Simulation summary

WC predicts that W2RhCoAl4 (R-3m) (at 12 GPa) has a density of states within about 0.2 eV of the Fermi energy of 1.149 states/eV per atom, a DOS spin polarization near E_F of -49.36 % and a maximum local spin moment of 0.906 μ_B.
HSE06@PBE gives HfZrO4 (Pc) a calculated direct band gap of 6.236 eV.
PBEsol predicts that Pt4GeHf (P-6m2) has an E_form of -0.6 eV atom⁻¹.
LDA predicts that NiAuSn8 (C222) has a lattice parameter along the a axis of 6.336 Å, a b-axis lattice constant of 11.34 Å, a lattice constant c of 6.365 Å, a theoretical density of 8.753 g/cm³, an average nearest-neighbour interatomic distance of 2.687 Å and a minimum distance from Ni to its nearest neighbors of 2.668 Å.